Computed values

GW (G0W0@HSE06) predicts that Ag<sub>2</sub>HgGeSe<sub>3</sub>S (space group Cm, No. 8) has a calculated smallest direct gap of 1.18 eV, a calculated fundamental gap including spin–orbit effects of 1.17 eV and a calculated smallest direct gap including spin–orbit coupling (SOC) of 1.17 eV.
r2SCAN meta-GGA gives RbCuUS<sub>3</sub> (space group Cmcm, No. 63) a partial DOS of Cu 3d states at E<sub>F</sub> per eV and Cu atom of 0.032, a partial DOS of U 6d states at E<sub>F</sub> per eV and U atom of 0.090, a partial DOS of U 5f states at E<sub>F</sub> per eV and U atom of 1.37 and a partial DOS of S 3p states at E<sub>F</sub> per eV and S atom of 0.055.